Computed values

Calculations on a Si dangling bond back-bonded to three Si atoms near the Al2O3/Si(001) interface (0.5 Å into the Si from interface 2, the lower (001) face of Si against Al2O3, total charge 0, reaction: Si• + HF → Si-F + H) with r²SCAN+rVV10 (remark: one path at one site in one model; an end point may not be fully relaxed; not checked against measurements) yield a reaction energy from separated reactants to separated products of 0.03 eV.
With LC-ωPBE, we obtain for a near-interface As dangling bond back-bonded to three Ga atoms in HfO2/GaAs(110) (1.2 Å into the GaAs from interface 2, the lower (110) face of GaAs against HfO2, total charge 0, reaction: As• + H2 → As-H + H) (remark: one path at one site in one model; the dangling bond's spin starts on another atom; not checked against measurements) a reaction energy from separated reactants to separated products of 1.37 eV.
Calculations on a Ge dangling bond (backed by three Ge) near the interface of GeO2 on Ge(001) (1.5 Å into the Ge from interface 2, total charge 0, reaction: Ge• + H2 → Ge-H + H) with LC-ωPBE (remark: one path at one site in one model; not checked against measurements) yield a reaction energy from separated reactants to separated products of 1.41 eV.
Calculations on a Si dangling bond (backed by three Si, a centre of the Pb family) near the interface of Si2N2O/Si(001) interface (0.8 Å into the Si from interface 1, total charge 0, reaction: Si• + H2 → Si-H + H) with LC-ωPBE (remark: one path at one site in one model; an end point may not be fully relaxed; the same calculation in HSE06 missed its lab check) yield a reaction energy from separated reactants to separated products of 1.16 eV.
Calculations on a trivalent silicon center (nearest neighbors: two Si, one O) near the interface in HfO2/Si(001) with an interfacial layer of nitrided SiO2 (0.4 Å into the Si from interface 1, the upper (001) face of Si against SiO2, total charge 0, reaction: Si• + H2 → Si-H + H) with r2SCAN (remark: one path at one site in one model; the same calculation in HSE06 missed its lab check) yield a reaction energy from separated reactants to separated products of 1.02 eV.
Calculations on a Si dangling bond (backed by three Si, a centre of the Pb family) near the interface of SiO2 on Si0.75Ge0.25(110) pseudomorphic to Si (0.7 Å into the Si0.75Ge0.25 from interface 2, total charge 0, reaction: Si• + HF → Si-F + H) with RPBE (remark: one path at one site in one model; not checked against measurements) yield a reaction energy from separated reactants to separated products of 0.92 eV.
Calculations on the •Si≡N3 defect near the interface of Si3N4 on polar-face GaN (1.0 Å into the amorphous Si3N4 from interface 2, the N face, (000-1), of GaN against Si3N4, total charge 0, reaction: Si• + HF → Si-F + H) with RPBE (remark: one path at one site in one model; not checked against measurements) yield a reaction energy from separated reactants to separated products of -0.23 eV.